Calculated properties

Within r2SCAN+rVV10, a 5-layer stack of BN in Ab Ca Ac Cb Bc stacking (stacking written from the bottom layer up, anion sites capitalized) (remark: not checked against measurements) is found to have a mean electrostatic potential at the atomic positions in layer 5 referenced to that in layer 4 (bottom layer counted first) of -22.4 mV and a Δn_e transferred upwards from layer 4 to layer 5 of 0.17 ×10¹² cm⁻².